DFT results

Ca/Si co-substituted wurtzite AlN with cation-site fractions of 8.33% Ca and 8.33% Si, (0001) film at 0% biaxial strain, one quasi-random Al40Ca4Si4N48 cell, uniform polarization reversal through the layered hexagonal structure by HSE06 on r2SCAN+rVV10 geometries (remark: not checked against measurements) → polarization switching barrier 463.8 meV per formula unit
Al0.83Sc0.17N (wurtzite), Gd content 8.33% of cation sites, stress-free, one quasi-random Al36Sc8Gd4N48 cell, lowest unconstrained path found for polarization reversal in 48 formula units by HSE06 on r2SCAN+rVV10 geometries (remark: not checked against measurements) → polarization switching barrier 59.1 meV per formula unit
polar o-HfO2 co-doped with cation-site Nb (12.5%) and anion-site N (6.25%), stress-free, one quasi-random Hf28Nb4O60N4 cell, uniform polarization reversal with oxygen crossing the cation planes, through Pbcm by HSE06 on r2SCAN+rVV10 geometries (remark: not checked against measurements) → polarization switching barrier 174.0 meV per formula unit
Pca2_1 Hf0.5Zr0.5O2:Y with 6.25% Y on the cation sublattice and 1.56% compensating plus 1.56% uncompensated V_O on the O sublattice, stress-free, one quasi-random Hf15Zr15Y2O62 cell, uniform polarization reversal with oxygen crossing the cation planes, through Pbcm by HSE06 on r2SCAN+rVV10 geometries (remark: not checked against measurements) → polarization switching barrier 185.4 meV per formula unit